Calculated properties

[vdW-DF-cx] Hf6Ga2Ge [#123]: average DOS within approximately ±0.2 eV of the Fermi level = 1.010 states/eV per atom
[DFT-LDA] Hf2ZrS4Te2 [#164]: average DOS within approximately ±0.2 eV of the Fermi level = 0.257 states/eV per atom
[hybrid DFT (HSE06)] TiNi6Ga [#123]: average DOS within approximately ±0.2 eV of the Fermi level = 0.482 states/eV per atom
[BLYP] TiNbCo3Al3 [#25]: average DOS within approximately ±0.2 eV of the Fermi level = 1.007 states/eV per atom, spin polarisation near the Fermi level = -21.97 %, largest single-site spin moment (m_max) = 1.029 μ_B